Simulation summary

When BaSbAs2 (C2/m) (+4.5% shear strain between [010] and [100]) is calculated with hybrid DFT (HSE06), the calculated band-gap energy is 0.00 eV.